Simulation summary

RbAl7O2N6 in I-4m2 was studied in HSE06, where its calculated band gap E_g equals 4.8 eV.
A neutral missing O atom in SrMg3Hf4O12 in R3 (μ_O at the O-rich limit) was studied in r2SCAN, where its defect formation energy equals 7.0 eV.